crystal  case  method  remark  formation energy from 0.875 SrO (rock salt) + 0.125 BeO (wurtzite) [meV per formula unit]
rocksalt SrO with 2 Sr replaced by Be in a supercell of 16 formula units  1 SQS cell, stress = 0  r2SCAN+rVV10  not checked against measurements  213